Relaxed structures from a DFT study of interstitial H near the interface of amorphous ZrO2 on amorphous Al2O3

They can include metastable forms and reference structures, such as a clean host or a free molecule. Learned potentials proposed many of the starting structures, and made any amorphous part.

A periodic cell (Al52HO158Zr40, charge -1), relaxed in r2SCAN:
251
Lattice="11 0 0 0 11 0 0 0 23.5601" pbc="T T T"
O 0.734 4.528 0.138
Zr 0.047 6.582 0.126
Al 3.301 7.144 0.091
Zr 4.677 2.264 0.43
Zr 1.148 9.48 0.394
O 9.641 3.101 0.512
O 7.157 7.311 0.452
O 2.343 0.162 0.59
O 3.74 5.417 0.556
Zr 8.181 1.767 0.789
O 10.158 8.309 1.04
Zr 8.105 8.958 1.061
Zr 4.527 9.982 1.054
O 1.708 7.55 1.255
O 4.414 7.767 1.422
O 8.662 10.942 1.43
O 7.457 5.028 1.586
O 0.886 1.955 1.676
O 6.358 9.83 1.767
Zr 5.357 5.78 1.89
O 4.362 1.082 2
O 5.032 3.673 2.005
O 10.247 5.887 2.107
Zr 0.03 3.829 2.158
O 0.81 9.797 2.411
O 6.982 1.61 2.532
O 3.374 9.869 2.712
Zr 2.125 0.603 2.781
O 1.63 4.32 3.108
Zr 10.658 8.034 3.065
O 8.533 8.93 3.118
Zr 2.988 7.926 3.247
Zr 8.293 5.34 3.402
O 3.949 6.131 3.383
O 6.657 6.707 3.374
Zr 7.44 10.8 3.478
Zr 5.225 2.372 3.595
O 9.513 3.609 3.566
O 1.27 7.056 3.912
O 3.338 1.582 4.142
O 9.129 0.741 4.17
O 6.957 3.915 4.216
O 9.395 6.939 4.402
O 1.02 0.743 4.487
O 6.061 9.546 4.458
Zr 2.686 4.998 4.647
O 4.428 3.896 4.713
Zr 7.463 7.95 4.873
O 6.561 1.374 5.041
Zr 8.381 2.497 5.015
O 10.905 8.95 4.978
O 3.444 8.395 5.147
Zr 10.431 10.834 5.522
O 8.462 9.706 5.631
O 1.848 3.392 5.682
O 7.499 5.98 5.722
Zr 2.372 1.4 6.011
Zr 5.822 4.736 6.022
Zr 10.893 7.145 6.09
O 1.594 5.92 6.186
Zr 4.784 9.441 6.162
O 4.189 0.411 6.302
O 10.038 1.954 6.286
O 10.187 5.165 6.3
O 4.148 5.898 6.462
O 7.708 3.454 6.704
O 6.518 8.316 6.669
O 1.319 10.852 6.794
O 4.865 3.226 7.23
Zr 0.734 4.116 7.233
Zr 8.482 5.241 7.544
O 1.095 8.085 7.473
Zr 5.732 1.395 7.572
O 9.362 7.335 7.638
Zr 7.822 9.71 7.582
O 9.932 10.462 7.578
O 7.78 0.821 7.687
Zr 2.865 6.894 7.723
O 1.534 2.312 7.947
O 6.413 5.258 8.011
O 3.751 8.735 7.974
O 5.825 10.334 7.969
Zr 9.575 1.616 8.275
O 9.993 3.742 8.434
Zr 0.74 9.875 8.48
O 1.527 5.438 8.568
O 3.935 0.984 8.88
Zr 5.086 4.177 9.094
O 6.129 2.374 9.334
O 4.09 6.038 9.449
O 8.384 9.307 9.5
O 10.99 0.731 9.559
O 8.585 5.599 9.567
Zr 4.28 10.043 9.575
Zr 2.206 1.77 9.844
O 3.195 3.63 9.809
Zr 9.451 7.46 9.917
O 2.169 10.425 9.861
O 0.053 8.699 10.044
O 8.944 2.187 10.137
O 5.771 8.506 10.169
O 2.287 7.406 10.284
Zr 2.103 5.334 10.529
O 0.812 3.695 10.644
Zr 9.598 4.074 10.634
O 5.76 10.957 10.722
O 5.553 4.022 11.144
O 10.643 6.073 11.085
Zr 4.467 7.274 11.097
Zr 7.25 9.641 11.19
Zr 5.581 1.874 11.309
Zr 10.109 0.891 11.519
O 3.649 1.565 11.517
O 3.66 9.109 11.479
O 8.445 7.861 11.595
Zr 1.534 8.96 11.602
O 1.24 1.446 11.816
O 8.087 0.428 11.917
O 8.221 4.461 12.123
O 3.247 5.916 12.217
O 6.167 6.575 12.194
O 10.163 2.78 12.306
Al 6.51 4.849 12.299
O 10.875 10.099 12.268
Al 0.879 3.195 12.393
Al 10.764 6.288 12.867
Al 2.673 1.229 13.023
O 1.113 7.463 13.03
O 6.31 2.068 13.144
Al 7.546 7.352 13.117
O 6.953 9.098 13.148
O 0.696 4.817 13.184
O 2.046 10.407 13.358
Al 7.972 1.329 13.572
O 2.235 2.953 13.554
O 9.098 6.319 13.671
O 9.726 0.725 13.79
Al 2.734 6.553 13.831
O 4.141 0.611 13.936
O 6.645 4.706 14.049
Al 0.257 10.664 14.027
Al 8.417 4.561 14.139
O 3.484 8.167 14.168
O 8.585 2.823 14.434
Al 3.46 9.976 14.448
O 4.377 5.916 14.679
O 7.016 0.383 14.758
Al 5.487 1.381 14.776
Al 6.834 9.628 14.842
O 0.823 1.2 14.921
Al 1.51 3.999 14.901
O 6.762 7.356 14.91
Al 10.175 2.107 15.004
Al 4.872 7.572 15.213
Al 5.429 4.699 15.302
O 1.956 5.75 15.273
O 10.755 3.843 15.419
O 5.139 9.468 15.415
O 10.785 9.641 15.393
O 5.131 2.982 15.549
O 8.222 9.149 15.82
O 8.413 5.224 15.966
O 2.872 10.616 15.991
Al 8.206 7.303 16.09
O 2.164 3.045 16.277
O 9.995 7.049 16.345
O 9.524 1.208 16.388
Al 1.847 1.08 16.482
Al 9.3 10.399 16.52
Al 10.23 5.172 16.593
O 5.245 0.821 16.728
Al 0.041 8.442 16.679
O 4.354 7.421 16.904
Al 2.224 6.198 17.005
O 5.884 4.97 17.059
Al 4.325 10.321 17.072
Al 5.437 2.462 17.252
O 1.63 7.891 17.323
H 0.635 0.49 17.429
O 7.193 2.838 17.494
Al 7.64 4.632 17.489
O 0.695 5.465 17.55
Al 8.478 1.664 17.691
O 7.379 7.219 17.695
O 10.197 9.556 17.822
O 7.997 10.991 17.806
O 2.798 1.495 18.011
Al 2.579 3.307 17.976
O 3.215 5.139 18.049
Al 5.65 7.722 18.027
O 9.562 4.333 18.076
O 5.612 9.486 18.158
O 3.093 10.048 18.437
O 4.503 3.184 18.614
Al 4.941 5.029 18.623
Al 2.196 8.646 18.838
Al 7.011 10.184 18.959
O 1.203 3.496 19.157
Al 0.179 5.009 19.227
O 7.613 5.108 19.227
O 9.096 2.071 19.267
Al 10.784 10.443 19.269
O 5.34 6.639 19.377
Al 2.769 0.483 19.511
Al 8.028 6.931 19.453
O 9.758 6.821 19.648
O 0.717 9.001 19.749
Al 8.822 3.838 19.75
O 7.683 8.792 19.763
O 0.965 0.604 19.872
O 1.154 6.234 20.143
O 3.067 7.927 20.18
O 6.722 0.423 20.266
Al 1.077 2.287 20.44
O 2.82 2.003 20.541
O 5.372 4.468 20.467
Al 0.039 7.577 20.533
O 9.511 10.809 20.472
Al 4.029 3.232 20.588
Al 8.295 1.286 20.682
O 10.265 4.235 20.723
O 3.813 10.626 20.804
Al 2.707 6.319 21.003
O 7.871 3.054 21.062
Al 5.723 6.091 21.2
O 7.309 6.899 21.207
O 3.007 4.538 21.347
Al 3.998 8.871 21.406
Al 5.331 0.284 21.474
Al 7.282 8.632 21.479
O 5.12 2.234 21.604
O 5.708 9.346 21.747
Al 6.416 3.479 21.86
O 4.34 6.968 21.958
O 0.469 2.431 22.119
Al 9.598 10.616 22.221
O 0.078 8.074 22.252
O 8.513 0.99 22.449
Al 10.347 3.861 22.544
O 6.356 5.076 22.64
O 1.962 6.362 22.649
O 8.472 9.303 22.579
O 9.419 5.503 22.937
Al 2.499 4.553 23.113
O 3.134 8.938 23.057
O 0.093 10.959 23.055
O 5.153 0.364 23.248
Al 1.294 1.544 23.504
O 6.626 2.71 23.509
O 2.787 2.786 23.451
Al 7.75 5.74 23.505

A periodic cell (Al52HO158Zr40, net moment 1 μB), relaxed in r2SCAN:
251
Lattice="11 0 0 0 11 0 0 0 23.5601" pbc="T T T"
O 0.691 4.489 0.133
Al 3.265 7.109 0.094
Zr 0.005 6.541 0.155
Zr 4.614 2.224 0.412
Zr 1.107 9.446 0.382
O 9.595 3.079 0.514
O 7.072 7.241 0.494
O 2.304 0.131 0.572
O 3.709 5.386 0.556
Zr 8.12 1.768 0.819
O 10.088 8.272 1.048
Zr 4.475 9.962 1.042
Zr 8.029 8.897 1.07
O 1.647 7.527 1.279
O 4.369 7.746 1.422
O 8.591 10.916 1.421
O 7.425 4.971 1.585
O 0.838 1.92 1.656
O 6.303 9.798 1.766
Zr 5.339 5.764 1.876
O 4.337 1.047 1.986
O 4.993 3.644 1.991
O 10.207 5.846 2.111
Zr 10.995 3.785 2.152
O 0.759 9.789 2.393
O 6.955 1.596 2.588
O 3.328 9.849 2.712
Zr 2.079 0.579 2.759
O 1.612 4.303 3.063
Zr 10.644 8.027 3.054
O 8.495 8.92 3.119
Zr 2.969 7.908 3.253
Zr 8.283 5.326 3.39
O 3.935 6.122 3.377
O 6.643 6.689 3.368
Zr 7.42 10.765 3.459
Zr 5.18 2.368 3.583
O 9.486 3.582 3.566
O 1.249 7.032 3.917
O 3.295 1.58 4.11
O 9.075 0.721 4.196
O 6.936 3.908 4.21
O 9.387 6.939 4.392
O 0.979 0.733 4.464
O 6.046 9.55 4.459
Zr 2.647 4.984 4.604
O 4.396 3.897 4.69
Zr 7.454 7.931 4.873
Zr 8.353 2.489 5.02
O 10.905 8.949 4.96
O 6.488 1.42 5.14
O 3.426 8.372 5.162
Zr 10.41 10.82 5.52
O 1.8 3.391 5.642
O 8.466 9.661 5.639
O 7.515 5.966 5.699
Zr 2.341 1.405 5.971
Zr 5.814 4.748 5.975
Zr 10.892 7.141 6.068
Zr 4.77 9.443 6.148
O 1.591 5.913 6.17
O 4.155 0.414 6.286
O 10.039 1.959 6.276
O 10.183 5.165 6.289
O 4.152 5.903 6.451
O 7.704 3.449 6.71
O 6.5 8.303 6.664
O 1.307 10.856 6.774
O 4.855 3.254 7.182
Zr 0.733 4.125 7.217
Zr 5.764 1.421 7.426
Zr 8.484 5.243 7.537
O 1.094 8.088 7.453
O 7.792 0.805 7.637
O 9.368 7.325 7.643
Zr 7.817 9.691 7.576
O 9.934 10.452 7.577
Zr 2.873 6.906 7.678
O 1.573 2.324 7.914
O 5.827 10.362 7.925
O 6.419 5.302 7.968
O 3.754 8.75 7.971
Zr 9.559 1.615 8.251
O 10.003 3.739 8.428
Zr 0.758 9.873 8.456
O 1.532 5.46 8.552
O 3.997 1.02 8.884
Zr 5.088 4.229 9.019
O 6.185 2.433 9.211
O 4.091 6.074 9.423
O 0.011 0.745 9.522
O 8.402 9.295 9.495
Zr 4.32 10.062 9.539
O 8.596 5.595 9.569
Zr 2.254 1.786 9.783
O 3.211 3.657 9.779
O 2.203 10.439 9.827
Zr 9.476 7.456 9.911
O 8.934 2.177 10.123
O 0.066 8.725 10.051
O 5.794 8.514 10.156
O 2.293 7.426 10.299
Zr 2.117 5.351 10.501
O 0.818 3.72 10.64
Zr 9.607 4.061 10.616
O 5.842 10.972 10.684
Zr 5.631 1.912 11.104
O 5.602 4.073 11.059
O 10.665 6.08 11.09
Zr 4.488 7.287 11.08
Zr 7.292 9.629 11.19
Zr 10.188 0.855 11.462
O 3.714 1.615 11.455
O 3.691 9.137 11.463
O 8.468 7.862 11.602
Zr 1.572 8.967 11.579
O 1.293 1.446 11.757
O 8.219 0.353 11.937
O 8.256 4.477 12.139
O 3.261 5.929 12.209
O 6.185 6.588 12.203
O 10.175 2.735 12.272
Al 6.535 4.856 12.267
O 10.944 10.112 12.301
Al 0.883 3.18 12.366
Al 2.742 1.233 12.913
O 6.475 2.128 12.934
Al 10.787 6.296 12.868
O 1.148 7.471 13.029
Al 7.566 7.366 13.126
O 0.692 4.795 13.203
O 6.976 9.118 13.171
O 2.112 10.48 13.394
Al 8.113 1.357 13.515
O 2.223 2.908 13.542
O 9.121 6.33 13.686
O 4.243 0.656 13.832
Al 2.763 6.606 13.814
O 9.812 0.751 13.861
O 6.63 4.66 14.03
Al 8.415 4.572 14.129
O 3.562 8.207 14.147
Al 0.317 10.684 14.06
Al 5.62 1.55 14.399
Al 3.575 10.027 14.424
O 8.643 2.84 14.456
O 7.029 0.487 14.719
O 4.385 5.901 14.672
Al 1.527 4.082 14.836
Al 6.863 9.717 14.839
O 6.784 7.333 14.908
O 0.849 1.203 15.074
Al 10.216 2.128 15.09
O 1.947 5.828 15.249
Al 4.923 7.565 15.194
Al 5.414 4.655 15.287
O 5.191 9.521 15.44
O 10.814 9.644 15.397
O 5.216 2.867 15.517
O 10.827 3.837 15.48
O 8.227 9.188 15.832
O 8.418 5.217 15.961
O 3.031 10.768 15.951
Al 8.202 7.317 16.089
Al 2.175 1.322 16.228
O 2.383 3.188 16.168
O 9.977 7.082 16.383
O 9.625 1.225 16.5
Al 9.325 10.424 16.541
Al 10.222 5.179 16.604
Al 0.054 8.457 16.684
O 4.362 7.414 16.865
Al 2.207 6.23 16.994
O 5.841 4.875 17.058
Al 4.346 10.283 17.149
O 5.236 0.798 17.305
Al 5.48 2.49 17.282
O 1.621 7.908 17.334
O 7.231 2.843 17.524
Al 7.639 4.649 17.501
O 0.682 5.485 17.547
O 7.364 7.16 17.681
Al 8.495 1.654 17.751
O 10.343 9.695 17.816
O 8.013 10.973 17.817
O 2.428 1.536 17.934
Al 2.499 3.377 17.964
Al 5.636 7.664 18.02
O 9.543 4.344 18.091
O 3.164 5.196 18.072
O 5.585 9.4 18.201
O 2.998 10.043 18.39
O 4.369 3.187 18.56
Al 4.875 5.005 18.627
H 4.649 0.856 18.943
Al 2.141 8.639 18.875
Al 6.964 10.189 18.948
O 1.129 3.533 19.143
Al 0.108 5.039 19.231
O 7.587 5.096 19.246
O 9.107 2.043 19.327
Al 2.727 0.495 19.449
O 5.316 6.6 19.365
Al 10.699 10.362 19.424
Al 8.004 6.914 19.465
O 9.739 6.795 19.646
O 0.866 0.601 19.75
O 7.688 8.787 19.731
Al 8.779 3.817 19.774
O 0.673 8.953 19.825
O 1.111 6.209 20.174
O 3.037 7.886 20.165
O 6.702 0.383 20.298
Al 0.976 2.274 20.383
O 5.314 4.428 20.437
O 2.724 1.993 20.482
Al 3.953 3.201 20.57
Al 10.998 7.525 20.593
O 9.44 10.766 20.566
Al 8.248 1.264 20.727
O 10.211 4.229 20.739
O 3.668 10.58 20.835
Al 2.673 6.286 21.011
O 7.801 3.024 21.055
Al 5.689 6.062 21.184
O 7.261 6.905 21.198
Al 5.229 0.255 21.429
O 2.962 4.509 21.35
Al 7.228 8.643 21.437
Al 3.932 8.838 21.404
O 5.038 2.206 21.589
O 5.64 9.325 21.682
Al 6.346 3.44 21.85
O 4.298 6.93 21.95
O 0.408 2.389 22.088
O 0.031 8.047 22.294
Al 9.507 10.602 22.319
O 8.456 0.995 22.493
Al 10.308 3.832 22.544
O 6.326 5.044 22.609
O 8.38 9.274 22.604
O 1.923 6.335 22.662
O 9.377 5.484 22.943
Al 2.458 4.524 23.115
O 3.085 8.894 23.063
O 0.041 10.936 23.072
O 5.089 0.325 23.217
O 2.729 2.752 23.436
Al 1.241 1.509 23.48
O 6.562 2.676 23.503
Al 7.707 5.694 23.507

A periodic cell (Al52HO158Zr40, charge +1), relaxed in r2SCAN:
251
Lattice="11 0 0 0 11 0 0 0 23.5601" pbc="T T T"
O 0.681 4.497 0.136
Al 3.248 7.13 0.102
Zr 10.994 6.55 0.159
Zr 4.601 2.215 0.422
O 7.073 7.269 0.434
Zr 1.097 9.46 0.389
O 9.582 3.077 0.513
O 2.294 0.142 0.575
O 3.695 5.404 0.561
Zr 8.112 1.762 0.822
O 10.09 8.28 1.054
Zr 8.029 8.903 1.088
Zr 4.473 9.961 1.061
O 1.652 7.547 1.265
O 4.364 7.76 1.423
O 8.6 10.916 1.4
O 7.411 4.995 1.581
O 0.829 1.93 1.659
O 6.304 9.809 1.776
Zr 5.324 5.76 1.878
O 4.339 1.042 1.991
O 4.981 3.642 1.984
O 10.199 5.855 2.109
Zr 10.987 3.794 2.158
O 0.746 9.806 2.392
O 6.955 1.598 2.585
O 3.314 9.855 2.722
Zr 2.067 0.587 2.766
O 1.607 4.311 3.059
Zr 10.642 8.036 3.063
O 8.495 8.935 3.128
Zr 2.973 7.915 3.27
Zr 8.274 5.338 3.393
O 3.937 6.125 3.383
O 6.643 6.711 3.353
Zr 7.412 10.773 3.479
Zr 5.178 2.371 3.586
O 9.48 3.596 3.57
O 1.252 7.04 3.907
O 3.295 1.579 4.113
O 9.075 0.73 4.194
O 6.926 3.912 4.201
O 9.385 6.947 4.394
O 0.972 0.744 4.466
O 6.035 9.557 4.466
Zr 2.638 4.987 4.606
O 4.389 3.899 4.683
Zr 7.447 7.938 4.874
Zr 8.356 2.498 5.018
O 10.904 8.953 4.965
O 6.489 1.418 5.131
O 3.425 8.368 5.18
Zr 10.407 10.826 5.522
O 1.79 3.397 5.638
O 8.458 9.672 5.639
O 7.511 5.968 5.683
Zr 2.338 1.414 5.973
Zr 5.81 4.752 5.965
Zr 10.878 7.146 6.078
O 1.579 5.919 6.168
Zr 4.768 9.45 6.161
O 4.151 0.424 6.306
O 10.036 1.966 6.278
O 10.175 5.167 6.293
O 4.141 5.896 6.452
O 7.694 3.454 6.705
O 6.497 8.307 6.667
O 1.306 10.862 6.772
O 4.853 3.259 7.172
Zr 0.729 4.129 7.217
Zr 5.769 1.43 7.42
Zr 8.478 5.245 7.537
O 1.089 8.093 7.456
O 7.792 0.807 7.632
O 9.361 7.328 7.645
Zr 7.816 9.693 7.579
O 9.933 10.454 7.58
Zr 2.867 6.912 7.67
O 1.587 2.331 7.913
O 5.828 10.367 7.933
O 6.416 5.32 7.954
O 3.75 8.756 7.979
Zr 9.556 1.616 8.25
O 10.002 3.739 8.432
Zr 0.764 9.879 8.452
O 1.524 5.469 8.554
O 4.028 1.04 8.926
Zr 5.082 4.249 9
O 6.203 2.46 9.19
O 4.083 6.087 9.423
O 0.021 0.754 9.517
O 8.4 9.292 9.498
Zr 4.326 10.063 9.545
O 8.597 5.593 9.572
Zr 2.253 1.795 9.786
O 3.209 3.669 9.768
O 2.21 10.446 9.828
Zr 9.477 7.457 9.914
O 8.934 2.172 10.126
O 0.064 8.734 10.052
O 5.79 8.516 10.163
O 2.285 7.425 10.314
Zr 2.118 5.352 10.498
O 0.82 3.717 10.649
Zr 9.607 4.057 10.614
O 5.844 10.974 10.706
O 5.595 4.087 11.039
Zr 5.608 1.922 11.053
O 10.666 6.082 11.098
Zr 4.485 7.287 11.085
Zr 7.295 9.627 11.193
Zr 10.201 0.844 11.451
O 3.696 1.655 11.46
O 3.686 9.136 11.479
O 8.469 7.861 11.608
Zr 1.571 8.964 11.574
O 1.288 1.441 11.766
O 8.246 0.329 11.942
O 8.255 4.48 12.145
Al 6.533 4.854 12.249
O 3.259 5.939 12.228
O 6.181 6.585 12.212
O 10.167 2.723 12.274
O 10.952 10.107 12.311
Al 0.875 3.176 12.374
Al 2.739 1.233 12.908
O 6.5 2.128 12.877
Al 10.784 6.296 12.875
O 1.148 7.474 13.049
Al 7.563 7.365 13.124
O 0.678 4.788 13.216
O 6.963 9.112 13.178
O 2.113 10.489 13.425
Al 8.134 1.362 13.494
O 2.213 2.899 13.56
O 9.112 6.33 13.697
O 4.269 0.637 13.775
Al 2.748 6.628 13.823
O 9.818 0.745 13.878
O 6.608 4.63 14.018
Al 8.403 4.565 14.112
Al 0.322 10.681 14.063
O 3.579 8.222 14.182
Al 5.636 1.55 14.313
Al 3.595 10.046 14.416
O 8.642 2.838 14.46
O 7.03 0.503 14.709
O 4.37 5.903 14.714
Al 1.519 4.083 14.838
Al 6.876 9.731 14.832
O 6.775 7.321 14.915
O 0.851 1.194 15.1
Al 10.216 2.121 15.095
Al 4.936 7.561 15.211
Al 5.385 4.626 15.255
O 1.932 5.829 15.256
O 10.821 9.639 15.406
O 5.189 2.809 15.49
O 10.827 3.824 15.493
O 5.215 9.563 15.481
O 8.23 9.181 15.823
O 8.393 5.206 15.958
O 3.126 10.851 15.955
Al 8.196 7.302 16.083
Al 2.177 1.345 16.236
O 2.386 3.201 16.189
O 9.969 7.064 16.382
O 9.635 1.21 16.505
Al 9.344 10.411 16.517
Al 10.206 5.162 16.6
Al 0.043 8.437 16.682
O 4.4 7.481 16.891
Al 2.163 6.207 17
O 5.799 4.743 17.065
Al 4.352 10.216 17.145
Al 5.473 2.652 17.259
O 1.618 7.898 17.328
O 5.19 0.871 17.54
O 7.236 2.801 17.517
Al 7.653 4.607 17.495
O 0.654 5.473 17.559
O 7.365 7.151 17.689
Al 8.514 1.632 17.754
O 10.325 9.67 17.817
O 8.013 10.954 17.811
O 2.433 1.531 17.951
Al 2.482 3.381 17.987
O 9.517 4.313 18.076
O 3.159 5.205 18.072
Al 5.664 7.689 18.052
O 5.632 9.44 18.237
O 2.995 10.042 18.375
H 5.492 0.786 18.46
O 4.344 3.178 18.598
Al 4.854 5.012 18.664
Al 2.137 8.626 18.868
Al 7.078 10.112 18.994
O 1.112 3.539 19.154
Al 0.087 5.055 19.25
O 7.568 5.065 19.231
O 9.11 2.029 19.332
O 5.326 6.603 19.372
Al 10.668 10.344 19.423
Al 2.637 0.478 19.451
Al 8.013 6.859 19.476
O 9.757 6.734 19.636
O 0.819 0.602 19.753
Al 8.772 3.799 19.773
O 7.74 8.72 19.781
O 0.667 8.949 19.818
O 6.664 0.406 20.212
O 1.124 6.216 20.166
O 3.044 7.897 20.16
Al 0.948 2.287 20.396
O 5.29 4.431 20.449
O 2.702 1.975 20.476
Al 3.925 3.196 20.594
Al 10.996 7.516 20.592
O 9.394 10.747 20.551
Al 8.227 1.266 20.719
O 10.2 4.216 20.74
O 3.729 10.608 20.739
O 7.774 3.017 21.038
Al 2.673 6.296 21.022
Al 5.676 6.047 21.209
O 7.27 6.846 21.207
Al 5.251 0.247 21.44
O 2.944 4.509 21.357
Al 3.947 8.849 21.39
Al 7.239 8.575 21.493
O 5.037 2.187 21.565
O 5.664 9.325 21.651
Al 6.333 3.429 21.86
O 4.296 6.938 21.948
O 0.397 2.395 22.097
O 0.004 8.041 22.283
Al 9.489 10.601 22.318
O 8.419 0.983 22.474
Al 10.298 3.839 22.558
O 6.302 5.028 22.628
O 8.385 9.266 22.615
O 1.915 6.346 22.662
O 9.369 5.482 22.94
O 3.091 8.916 23.039
Al 2.447 4.535 23.128
O 0.032 10.938 23.051
O 5.072 0.31 23.212
O 2.725 2.759 23.432
Al 1.231 1.518 23.488
O 6.545 2.656 23.499
Al 7.697 5.7 23.5
